AMSET without the carriers' screening of phonons (r2SCAN's bands fitted to HSE06's, with spin-orbit coupling) run on cesium tin antimonide CsSnSb in P6₃mc, temperature: 600, bands: hse06, carriers: electrons, doping: 19 finished: n-type carrier mobility at 600 K computed with AMSET = 290 cm²/Vs, electron drift mobility along the second-best axis at T = 600 K from AMSET = 335 cm²/Vs, relative contribution of polar optical phonons to electron scattering in the pure crystal at 600 K = 92 %, inverse electron lifetime due to polar phonons in the impurity-free crystal at 600 K = 38.6 per ps, AMSET carrier mobility at an n-type doping level of 10¹⁹ cm⁻³ and T = 600 K = 186 cm²/Vs, σ (AMSET, ne = 10¹⁹ cm⁻³, T = 600 K) = 299 S/cm
AMSET without the carriers' screening of phonons (r2SCAN's bands fitted to HSE06's, with spin-orbit coupling) run on thallium copper hafnium selenide TlCuHfSe₃ in Cmcm, temperature: 600, bands: hse06, carriers: electrons, doping: 19 finished: n-type carrier mobility at 600 K computed with AMSET = 8 cm²/Vs, electron drift mobility along the second-best axis at T = 600 K from AMSET = 1 cm²/Vs, relative contribution of polar optical phonons to electron scattering in the pure crystal at 600 K = 98 %, inverse electron lifetime due to polar phonons in the impurity-free crystal at 600 K = 362.9 per ps, AMSET carrier mobility at an n-type doping level of 10¹⁹ cm⁻³ and T = 600 K = 8 cm²/Vs, σ (AMSET, ne = 10¹⁹ cm⁻³, T = 600 K) = 12 S/cm
AMSET without the carriers' screening of phonons (r2SCAN's bands fitted to HSE06's, with spin-orbit coupling) run on As₂SeS₂ in P2₁/c finished: n-type carrier mobility at 600 K computed with AMSET = 23 cm²/Vs, AMSET power factor at 600 K and optimal electron doping = 6.8 μW/(cm K²), n-type Seebeck coefficient S (10¹⁹ cm⁻³, 600 K, AMSET) = -341 μV K⁻¹, peak dimensionless figure of merit for electron carriers at 600 K with an assumed phonon thermal conductivity κph = 0.33, electron drift mobility along the second-best axis at T = 600 K from AMSET = 13 cm²/Vs, inverse electron lifetime due to polar phonons in the impurity-free crystal at 600 K = 122.1 per ps
AMSET, without screening, in r2SCAN with spin-orbit coupling run on HgS in Pnma, temperature: 600, carriers: electrons, doping: 19 finished: n-type carrier mobility at 600 K computed with AMSET = 12 cm²/Vs, n-type Seebeck coefficient S (10¹⁹ cm⁻³, 600 K, AMSET) = -426 μV K⁻¹, AMSET power factor at 600 K and optimal electron doping = 12.0 μW/(cm K²)
AMSET without the carriers' screening of phonons (r2SCAN's bands fitted to HSE06's, with spin-orbit coupling) run on Tl₂SrPbSi₂Te₆ in P3̄1c, temperature: 600, bands: hse06, carriers: electrons, doping: 19 finished: n-type carrier mobility at 600 K computed with AMSET = 30 cm²/Vs, electron drift mobility along the second-best axis at T = 600 K from AMSET = 29 cm²/Vs, relative contribution of polar optical phonons to electron scattering in the pure crystal at 600 K = 99 %, inverse electron lifetime due to polar phonons in the impurity-free crystal at 600 K = 177.1 per ps, AMSET carrier mobility at an n-type doping level of 10¹⁹ cm⁻³ and T = 600 K = 28 cm²/Vs, σ (AMSET, ne = 10¹⁹ cm⁻³, T = 600 K) = 45 S/cm
AMSET without the carriers' screening of phonons (r2SCAN's bands fitted to HSE06's, with spin-orbit coupling) run on bismuth disulfide in C2/m finished: n-type carrier mobility at 600 K computed with AMSET = 17 cm²/Vs, AMSET power factor at 600 K and optimal electron doping = 7.2 μW/(cm K²), n-type Seebeck coefficient S (10¹⁹ cm⁻³, 600 K, AMSET) = -337 μV K⁻¹, peak dimensionless figure of merit for electron carriers at 600 K with an assumed phonon thermal conductivity κph = 0.30, electron drift mobility along the second-best axis at T = 600 K from AMSET = 11 cm²/Vs, inverse electron lifetime due to polar phonons in the impurity-free crystal at 600 K = 175.2 per ps
AMSET without the carriers' screening of phonons (r2SCAN's bands fitted to HSE06's, with spin-orbit coupling) run on potassium tin antimonide KSnSb in R3m, temperature: 600, bands: hse06, carriers: electrons, doping: 19 finished: n-type carrier mobility at 600 K computed with AMSET = 110 cm²/Vs, electron drift mobility along the second-best axis at T = 600 K from AMSET = 141 cm²/Vs, relative contribution of polar optical phonons to electron scattering in the pure crystal at 600 K = 82 %, inverse electron lifetime due to polar phonons in the impurity-free crystal at 600 K = 49.7 per ps, AMSET carrier mobility at an n-type doping level of 10¹⁹ cm⁻³ and T = 600 K = 89 cm²/Vs, σ (AMSET, ne = 10¹⁹ cm⁻³, T = 600 K) = 143 S/cm
AMSET without the carriers' screening of phonons (r2SCAN's bands fitted to HSE06's, with spin-orbit coupling) run on PbSn₂GeTe₄ in Cm, temperature: 600, bands: hse06, carriers: electrons, doping: 19 finished: n-type carrier mobility at 600 K computed with AMSET = 209 cm²/Vs, electron drift mobility along the second-best axis at T = 600 K from AMSET = 181 cm²/Vs, relative contribution of polar optical phonons to electron scattering in the pure crystal at 600 K = 83 %, inverse electron lifetime due to polar phonons in the impurity-free crystal at 600 K = 39.6 per ps, AMSET carrier mobility at an n-type doping level of 10¹⁹ cm⁻³ and T = 600 K = 193 cm²/Vs, σ (AMSET, ne = 10¹⁹ cm⁻³, T = 600 K) = 310 S/cm
AMSET without the carriers' screening of phonons (r2SCAN's bands fitted to HSE06's, with spin-orbit coupling) run on BeCdSi₂P₄ in I4̄ finished: n-type carrier mobility at 600 K computed with AMSET = 115 cm²/Vs, AMSET power factor at 600 K and optimal electron doping = 43.3 μW/(cm K²), n-type Seebeck coefficient S (10¹⁹ cm⁻³, 600 K, AMSET) = -409 μV K⁻¹, peak dimensionless figure of merit for electron carriers at 600 K with an assumed phonon thermal conductivity κph = 1.36, electron drift mobility along the second-best axis at T = 600 K from AMSET = 100 cm²/Vs, inverse electron lifetime due to polar phonons in the impurity-free crystal at 600 K = 27.6 per ps
AMSET without the carriers' screening of phonons (r2SCAN's bands fitted to HSE06's, with spin-orbit coupling) run on Cd4Sb4AsP3 in C2, temperature: 600, bands: hse06, carriers: electrons, doping: 19 finished: n-type carrier mobility at 600 K computed with AMSET = 51 cm²/Vs, electron drift mobility along the second-best axis at T = 600 K from AMSET = 58 cm²/Vs, relative contribution of polar optical phonons to electron scattering in the pure crystal at 600 K = 95 %, inverse electron lifetime due to polar phonons in the impurity-free crystal at 600 K = 51.6 per ps, AMSET carrier mobility at an n-type doping level of 10¹⁹ cm⁻³ and T = 600 K = 38 cm²/Vs, σ (AMSET, ne = 10¹⁹ cm⁻³, T = 600 K) = 60 S/cm
AMSET, without screening, in r2SCAN with spin-orbit coupling run on SnGeS₂ in P2₁/c, temperature: 600, carriers: electrons, doping: 19 finished: n-type carrier mobility at 600 K computed with AMSET = 38 cm²/Vs, n-type Seebeck coefficient S (10¹⁹ cm⁻³, 600 K, AMSET) = -401 μV K⁻¹, AMSET power factor at 600 K and optimal electron doping = 29.5 μW/(cm K²)
AMSET without the carriers' screening of phonons (r2SCAN's bands fitted to HSE06's, with spin-orbit coupling) run on Ba₂GeP₄ in I4̄2d, temperature: 600, bands: hse06, carriers: electrons, doping: 19 finished: n-type carrier mobility at 600 K computed with AMSET = 8 cm²/Vs, electron drift mobility along the second-best axis at T = 600 K from AMSET = 5 cm²/Vs, relative contribution of polar optical phonons to electron scattering in the pure crystal at 600 K = 96 %, inverse electron lifetime due to polar phonons in the impurity-free crystal at 600 K = 241.7 per ps, AMSET carrier mobility at an n-type doping level of 10¹⁹ cm⁻³ and T = 600 K = 7 cm²/Vs, σ (AMSET, ne = 10¹⁹ cm⁻³, T = 600 K) = 12 S/cm
AMSET without the carriers' screening of phonons (r2SCAN's bands fitted to HSE06's, with spin-orbit coupling) run on As₂Te₂Se in P2₁/c, temperature: 600, bands: hse06, carriers: electrons, doping: 19 finished: n-type carrier mobility at 600 K computed with AMSET = 52 cm²/Vs, electron drift mobility along the second-best axis at T = 600 K from AMSET = 45 cm²/Vs, relative contribution of polar optical phonons to electron scattering in the pure crystal at 600 K = 91 %, inverse electron lifetime due to polar phonons in the impurity-free crystal at 600 K = 64.1 per ps, AMSET carrier mobility at an n-type doping level of 10¹⁹ cm⁻³ and T = 600 K = 45 cm²/Vs, σ (AMSET, ne = 10¹⁹ cm⁻³, T = 600 K) = 71 S/cm
AMSET without the carriers' screening of phonons (r2SCAN's bands fitted to HSE06's, with spin-orbit coupling) run on SnGeTe₂ in P6₃mc finished: n-type carrier mobility at 600 K computed with AMSET = 80 cm²/Vs, AMSET power factor at 600 K and optimal electron doping = 44.7 μW/(cm K²), n-type Seebeck coefficient S (10¹⁹ cm⁻³, 600 K, AMSET) = -374 μV K⁻¹, peak dimensionless figure of merit for electron carriers at 600 K with an assumed phonon thermal conductivity κph = 1.45, electron drift mobility along the second-best axis at T = 600 K from AMSET = 102 cm²/Vs, inverse electron lifetime due to polar phonons in the impurity-free crystal at 600 K = 45.0 per ps
AMSET (r2SCAN's bands fitted to HSE06's, with spin-orbit coupling) run on KHf₂SbS₆ in C2/m, temperature: 600, bands: hse06, carriers: electrons, doping: 21 finished: n-type carrier mobility at 600 K computed with AMSET = 1 cm²/Vs, electron drift mobility along the second-best axis at T = 600 K from AMSET = 2 cm²/Vs, relative contribution of polar optical phonons to electron scattering in the pure crystal at 600 K = 97 %, inverse electron lifetime due to polar phonons in the impurity-free crystal at 600 K = 646.7 per ps, AMSET electron mobility at n = 10²¹ cm⁻³ and 600 K = 5 cm²/Vs, elec. conductivity at 600 K for ne = 10²¹ cm⁻³ (AMSET) = 791 S/cm
AMSET without the carriers' screening of phonons (r2SCAN's bands fitted to HSE06's, with spin-orbit coupling) run on cadmium zinc antimonide CdZnSb₂ in Pca2₁, temperature: 600, bands: hse06, carriers: electrons, doping: 19 finished: n-type carrier mobility at 600 K computed with AMSET = 224 cm²/Vs, electron drift mobility along the second-best axis at T = 600 K from AMSET = 218 cm²/Vs, relative contribution of polar optical phonons to electron scattering in the pure crystal at 600 K = 91 %, inverse electron lifetime due to polar phonons in the impurity-free crystal at 600 K = 36.4 per ps, AMSET carrier mobility at an n-type doping level of 10¹⁹ cm⁻³ and T = 600 K = 194 cm²/Vs, σ (AMSET, ne = 10¹⁹ cm⁻³, T = 600 K) = 311 S/cm
AMSET without the carriers' screening of phonons (r2SCAN's bands fitted to HSE06's, with spin-orbit coupling) run on silver copper gold oxide Ag₃Cu₈AuO₆ in C2/m finished: n-type carrier mobility at 600 K computed with AMSET = 8 cm²/Vs, AMSET power factor at 600 K and optimal electron doping = 6.7 μW/(cm K²), n-type Seebeck coefficient S (10¹⁹ cm⁻³, 600 K, AMSET) = -427 μV K⁻¹, peak dimensionless figure of merit for electron carriers at 600 K with an assumed phonon thermal conductivity κph = 0.33, electron drift mobility along the second-best axis at T = 600 K from AMSET = 6 cm²/Vs, inverse electron lifetime due to polar phonons in the impurity-free crystal at 600 K = 143.9 per ps
AMSET without the carriers' screening of phonons (r2SCAN's bands fitted to HSE06's, with spin-orbit coupling) run on barium gold phosphide Ba₂AuP in Fm3̄m, temperature: 600, bands: hse06, carriers: electrons, doping: 19 finished: n-type carrier mobility at 600 K computed with AMSET = 128 cm²/Vs, electron drift mobility along the second-best axis at T = 600 K from AMSET = 128 cm²/Vs, relative contribution of polar optical phonons to electron scattering in the pure crystal at 600 K = 96 %, inverse electron lifetime due to polar phonons in the impurity-free crystal at 600 K = 70.8 per ps, AMSET carrier mobility at an n-type doping level of 10¹⁹ cm⁻³ and T = 600 K = 117 cm²/Vs, σ (AMSET, ne = 10¹⁹ cm⁻³, T = 600 K) = 188 S/cm
AMSET without the carriers' screening of phonons (r2SCAN's bands fitted to HSE06's, with spin-orbit coupling) run on silver indium aluminum telluride AgInAl₄Te₈ in C2 finished: n-type carrier mobility at 600 K computed with AMSET = 83 cm²/Vs, n-type Seebeck coefficient S (10¹⁹ cm⁻³, 600 K, AMSET) = -265 μV K⁻¹, electron drift mobility along the second-best axis at T = 600 K from AMSET = 91 cm²/Vs, inverse electron lifetime due to polar phonons in the impurity-free crystal at 600 K = 70.6 per ps, relative contribution of polar optical phonons to electron scattering in the pure crystal at 600 K = 92 %, AMSET peak σS² along the most favourable axis divided by σS² along the least favourable axis at equal n-type doping and 600 K = 2.2
AMSET without the carriers' screening of phonons (r2SCAN's bands fitted to HSE06's, with spin-orbit coupling) run on LaAsSe in Pnma, temperature: 600, bands: hse06, carriers: electrons, doping: 19 finished: n-type carrier mobility at 600 K computed with AMSET = 62 cm²/Vs, electron drift mobility along the second-best axis at T = 600 K from AMSET = 23 cm²/Vs, relative contribution of polar optical phonons to electron scattering in the pure crystal at 600 K = 90 %, inverse electron lifetime due to polar phonons in the impurity-free crystal at 600 K = 80.7 per ps, AMSET carrier mobility at an n-type doping level of 10¹⁹ cm⁻³ and T = 600 K = 54 cm²/Vs, σ (AMSET, ne = 10¹⁹ cm⁻³, T = 600 K) = 86 S/cm
AMSET without the carriers' screening of phonons (r2SCAN's bands fitted to HSE06's, with spin-orbit coupling) run on thallium indium gallium telluride Tl₂In₂Ga₂Te₉ in P4̄, temperature: 600, bands: hse06, carriers: electrons, doping: 19 finished: n-type carrier mobility at 600 K computed with AMSET = 51 cm²/Vs, electron drift mobility along the second-best axis at T = 600 K from AMSET = 46 cm²/Vs, relative contribution of polar optical phonons to electron scattering in the pure crystal at 600 K = 98 %, inverse electron lifetime due to polar phonons in the impurity-free crystal at 600 K = 123.5 per ps, AMSET carrier mobility at an n-type doping level of 10¹⁹ cm⁻³ and T = 600 K = 46 cm²/Vs, σ (AMSET, ne = 10¹⁹ cm⁻³, T = 600 K) = 74 S/cm
AMSET without the carriers' screening of phonons (r2SCAN's bands fitted to HSE06's, with spin-orbit coupling) run on thallium indium selenide Tl₃InSe₄ in I4̄2m, temperature: 600, bands: hse06, carriers: electrons, doping: 19 finished: n-type carrier mobility at 600 K computed with AMSET = 20 cm²/Vs, electron drift mobility along the second-best axis at T = 600 K from AMSET = 18 cm²/Vs, relative contribution of polar optical phonons to electron scattering in the pure crystal at 600 K = 98 %, inverse electron lifetime due to polar phonons in the impurity-free crystal at 600 K = 231.1 per ps, AMSET carrier mobility at an n-type doping level of 10¹⁹ cm⁻³ and T = 600 K = 20 cm²/Vs, σ (AMSET, ne = 10¹⁹ cm⁻³, T = 600 K) = 31 S/cm
AMSET without the carriers' screening of phonons (r2SCAN's bands fitted to HSE06's, with spin-orbit coupling) run on 2H-molybdenum(IV) telluride finished: n-type carrier mobility at 600 K computed with AMSET = 184 cm²/Vs, AMSET power factor at 600 K and optimal electron doping = 111.5 μW/(cm K²), n-type Seebeck coefficient S (10¹⁹ cm⁻³, 600 K, AMSET) = -487 μV K⁻¹, peak dimensionless figure of merit for electron carriers at 600 K with an assumed phonon thermal conductivity κph = 2.85, electron drift mobility along the second-best axis at T = 600 K from AMSET = 188 cm²/Vs, inverse electron lifetime due to polar phonons in the impurity-free crystal at 600 K = 13.0 per ps
AMSET without the carriers' screening of phonons (r2SCAN's bands fitted to HSE06's, with spin-orbit coupling) run on thallium bismuth diselenide in R3̄m, temperature: 600, bands: hse06, carriers: electrons, doping: 19 finished: n-type carrier mobility at 600 K computed with AMSET = 92 cm²/Vs, electron drift mobility along the second-best axis at T = 600 K from AMSET = 101 cm²/Vs, relative contribution of polar optical phonons to electron scattering in the pure crystal at 600 K = 97 %, inverse electron lifetime due to polar phonons in the impurity-free crystal at 600 K = 103.7 per ps, AMSET carrier mobility at an n-type doping level of 10¹⁹ cm⁻³ and T = 600 K = 85 cm²/Vs, σ (AMSET, ne = 10¹⁹ cm⁻³, T = 600 K) = 138 S/cm